crystal & case & functional & remark & distance covered in the barrier-crossing hop [Å] & largest net host-atom displacement for the hop across the barrier [Å] & activation energy for that single hop out of the shallower well (coarser computational settings) [eV] & E$_m$ of that single hop from its lower-energy site (coarser settings) [eV] \\
\hline
amorphous-phase Al$_3$O$_3$N & one He atom, one amorphous cell, at its Al4N1O3 ring bottleneck, nearest atom 0.97 Å from the center in the gas-free matrix, minimum penetrant–matrix distance He–O 1.87 Å & r²SCAN+rVV10 & a learned potential made the glass; bonds of the glass change & 3.6 & 0.2 & 0.91 & 1.63 \\
amorphous SiO2 of low density & one HCl molecule, at one cell's bottleneck, in a ring of 10 Si and 10 O atoms, centred 2.72 Å from the nearest atom of the undisturbed glass, closest contact H to O 2.35 Å & r²SCAN+rVV10 & the glass is a bond-switching model & 5.4 & 0.0 & 0.21 & 0.24 \\